First-principles data

formula, space group, system, theory, remark, top optical phonon [cm⁻¹]
Sn2SSe, I41/amd, on the lattice of Pb2SSe, optB88-vdW, without LO-TO splitting, 140
FrFeF6, No. 148, lattice fixed to that of FrOsF6, r2SCAN, without LO-TO splitting, 677